Ba2ZnGe2O7 in P-421m, No. 113; r²SCAN; root mean square atomic displacement (O, ∥ c, 298 K) 0.093 Å; O RMS displacement ⊥ c at 298 K 0.108 Å